Computed values

## reaction Mo((CH3)3CN)2(N(CH3)2)2* → Mo((CH3)3CN)2(CH3NCH2)(N(CH3)2)* + H* on Si-terminated tetragonal MoSi2(112) precovered with 19.4 Mo per nm², lateral cell area: 1.65 nm²
RPBE//rev-vdW-DF2 results
remark: an adsorbed state may be short-lived; only an estimate, as no saddle converged
activation barrier from the adsorbed reactant: 0.39 eV

## reaction Ru(CH2CHCHCH2)(PhEt)* → Ru(CH2CHCHCH)(PhEt)* + H* on Ru(0001) precovered with 7.5 H per nm², 1.59 nm² cell, PhEt: ethylbenzene
rev-vdW-DF2 results
remark: this method missed its lab check on clean surfaces' barriers; a bond is so stretched that an adsorbate may be little more than its pieces; the barrier may be far too high, as the path may not begin at the reactant's lowest pose
activation barrier from the adsorbed reactant: 0.73 eV

## SiCl4* dissociation to SiCl3* and Cl* on CH3-precovered (8.8 nm⁻²), Si-terminated C54-TiSi2(111), lateral cell area: 1.36 nm²
r2SCAN+rVV10//rev-vdW-DF2 results
remark: the same calculation in rev-vdW-DF2 missed its lab check on clean surfaces' barriers; the surface itself rearranges; may include a further rebuilding of the surface; the barrier may be too low, as DFT didn't follow the whole path
activation barrier from the adsorbed reactant: 1.84 eV
energy of the transition state relative to the gas-phase reactant: 1.47 eV

## the reaction MoCl5* → MoCl4* + Cl* on Mo(321) precovered with 16.2 B per nm², 1.11 nm² cell
rev-vdW-DF2 results
remark: this method missed its lab check on clean surfaces' barriers; it may split as it lands; the search may have missed a lower arrangement of the layer
activation barrier from the adsorbed reactant: 0.20 eV

## dissociation of adsorbed Si3H8 into adsorbed SiH3SiHSiH3 and H on the F-covered, Si-terminated TaSi2(10-12) surface (15.7 F nm⁻²), lateral cell area: 1.53 nm²
RPBE//rev-vdW-DF2 results
remark: the surface itself rearranges; the layer rearranges into a lower form than its reference; an adsorbed state may be short-lived; it may split as it lands; the layer has a lower arrangement that the search missed; counts from the reactant's rearranged layer; the top may be too high, as its layer is in a higher form than the reactant's; the search may have missed a lower arrangement of the layer; may include a further rebuilding of the surface; the reactant is unbound in this method, so this means little
activation barrier from the adsorbed reactant: 2.19 eV

## surface reaction IrO2_ads → IrO_ads + O_ads on single-crystal Ir(100)
RPBE//rev-vdW-DF2 results
activation barrier from the adsorbed reactant: 0.30 eV

## cyclo[C(CCH3)CHCHCHCH]* → cyclo[C(CCH2)CHCHCHCH]* + H* on Co/Si-terminated CoSi2(110)
r2SCAN+rVV10//rev-vdW-DF2 results
remark: the same calculation in rev-vdW-DF2 missed its lab check; the surface itself rearranges
activation barrier from the adsorbed reactant: 0.79 eV

## the reaction Al(C2H5)3Br* → Al(C2H5)3* + Br* on Al-terminated D023-ZrAl3(110)
r2SCAN+rVV10//rev-vdW-DF2 results
remark: the same calculation in rev-vdW-DF2 missed its lab check
activation barrier from the adsorbed reactant: 0.51 eV

## bond scission in SiHCl3* yielding SiHCl2* + Cl* on Si-terminated NbSi2(10-12) after adsorption of an additional 13.7 Si atoms nm⁻², lateral cell area: 1.53 nm²
r2SCAN+rVV10//rev-vdW-DF2 results
remark: the same calculation in rev-vdW-DF2 missed its lab check on clean surfaces' barriers; the layer has a lower arrangement that the search missed
activation barrier from the adsorbed reactant: 0.83 eV
energy of the transition state relative to the gas-phase reactant: 0.35 eV

## the reaction CNH* → NH* + C* on Al/Cu-terminated θ-CuAl2(101)
r2SCAN+rVV10//rev-vdW-DF2 results
remark: the same calculation in rev-vdW-DF2 missed its lab check
activation barrier from the adsorbed reactant: 0.82 eV

## formation of SiHI2* and H* from SiH2I2* on the Ni/Si-terminated NiSi(111) slab with Ni preadsorbed at an areal density of 7.8 nm⁻², lateral cell area: 1.16 nm²
optB88-vdW//rev-vdW-DF2 results
remark: the same calculation in rev-vdW-DF2 missed its lab check on clean surfaces' barriers; the surface itself rearranges; an adsorbate has partly split; an adsorbed state may be short-lived; it may split as it lands; the path may rise further; only an estimate, as no saddle converged; further bonds break past the saddle; the top lies below the separated reactants or products
activation barrier from the adsorbed reactant: 0.01 eV

## reaction C6H6* → cyclo[CCHCHCHCHCH]* + H* on Ru/Si-terminated CsCl-type RuSi(110) precovered with 14.4 Si per nm², lateral cell area: 0.97 nm²
r2SCAN+rVV10//rev-vdW-DF2 results
remark: the same calculation in rev-vdW-DF2 missed its lab check on clean surfaces' barriers
activation barrier from the adsorbed reactant: 1.37 eV
energy of the transition state relative to the gas-phase reactant: 0.84 eV

## reaction Hf(N(CH3)2)4(NH3)* → Hf(N(CH3)2)3(NH3)* + N(CH3)2* on Hf/N-terminated HfN(100)
RPBE//rev-vdW-DF2 results
activation barrier from the adsorbed reactant: 0.75 eV

## dissociation step *Ru(C2H4)Cl3 → *RuCl3 + *C2H4 on the (110) facet of RuAl terminated by both Al and Ru
r2SCAN+rVV10//rev-vdW-DF2 results
remark: the same calculation in rev-vdW-DF2 missed its lab check; the slab's lower magnetic state isn't used; the top lies below the separated reactants or products
activation barrier from the adsorbed reactant: 0.11 eV

## the reaction Al(C2H5)3* → Al(C2H5)2* + C2H5* on Al/Sc-terminated Al3Sc(111) precovered with 2.5 (MeCp) per nm², 2.03 nm² cell
RPBE//rev-vdW-DF2 results
remark: the surface itself rearranges; the layer rearranges into a higher form than its reference, and a lower one may exist; may include a further rebuilding of the surface; the reactant is unbound in this method, so this means little
activation barrier from the adsorbed reactant: 2.14 eV

## surface reaction SiHBr3_ads → SiHBr2_ads + Br_ads on single-crystal W(110)
RPBE//rev-vdW-DF2 results
remark: it probably has a faster way to split; the reactant is unbound in this method, so this means little
activation barrier from the adsorbed reactant: 0.07 eV

## the reaction NiCp(NO)* → Ni(cyclo[CCHCHCHCH])(NO)* + H* on Ni-terminated δ-Ni2Si(100) (axes b < a < c) precovered with 15.3 Si per nm², 1.05 nm² cell
optB88-vdW//rev-vdW-DF2 results
remark: the same calculation in rev-vdW-DF2 missed its lab check on clean surfaces' barriers; a lower path, on which other bonds change too, may exist
activation barrier from the adsorbed reactant: 2.41 eV
energy of the transition state relative to the gas-phase reactant: -0.33 eV

## reaction Al(Me-amd)(C2H5)2* → Al(C2H5)2* + Me-amd* on Al/Cu-terminated η2-CuAl(001) (axes b < c < a), Me-amd: N,N'-dimethylacetamidinate
r2SCAN+rVV10//rev-vdW-DF2 results
remark: the same calculation in rev-vdW-DF2 missed its lab check
activation barrier from the adsorbed reactant: 0.14 eV
energy of the transition state relative to the gas-phase reactant: -1.83 eV

## reaction Ni(iPr-dad)2* → Ni(iPr-dad)* + iPr-dad* on Al/Ni-terminated NiAl(110) precovered with 7.3 CH3 per nm², 1.64 nm² cell, iPr-dad: 1,4-diisopropyl-1,4-diazabutadiene
RPBE//rev-vdW-DF2 results
remark: the reactant is unbound in this method, so this means little
activation barrier from the adsorbed reactant: 2.28 eV

## splitting of chemisorbed CH3CH2CH2C into adsorbed CH3CH2CHC and a hydrogen adatom on Al-terminated Ni2Al3(10-11)
optB88-vdW//rev-vdW-DF2 results
remark: the same calculation in rev-vdW-DF2 missed its lab check
activation barrier from the adsorbed reactant: 1.09 eV

## reaction N2H4* → 2 NH2* on Rh(211) precovered with 1.7 (MeCp) per nm², lateral cell area: 1.78 nm²
RPBE//rev-vdW-DF2 results
remark: the layer has a lower arrangement that the search missed
activation barrier from the adsorbed reactant: 0.59 eV
reverse activation barrier from the separately adsorbed products: 2.82 eV

## the reaction MoHCp2* → MoH(Cp)* + (Cp)* on Si-terminated Mo5Si3(110)
r2SCAN+rVV10//rev-vdW-DF2 results
remark: the same calculation in rev-vdW-DF2 missed its lab check; the barrier may be far too high, as the path may not begin at the reactant's lowest pose
activation barrier from the adsorbed reactant: 0.54 eV

## CH3CH2C* → CH3CHC* + H* on Si/Ti-terminated Ti5Si3(0001)
rev-vdW-DF2 results
remark: this method missed its lab check; the program warned about an electronic state; the barrier may be too low, as DFT didn't follow the whole path
activation barrier from the adsorbed reactant: 0.80 eV

## Al(CH3)3(a) → Al(CH3)2(a) + CH3(a) on Al-terminated Al3Ta(110) with 3.6 adsorbed N(CH3)2 per nm², lateral cell area: 1.4 nm²
optB88-vdW//rev-vdW-DF2 results
remark: the same calculation in rev-vdW-DF2 missed its lab check on clean surfaces' barriers; it may split as it lands; the saddle has no imaginary mode on a rigid slab; the layer rearranges into a higher form than its reference, and a lower one may exist; the barrier may be too low, as DFT didn't follow the whole path; the saddle is mainly another motion than the bond's breaking
activation barrier from the adsorbed reactant: 0.88 eV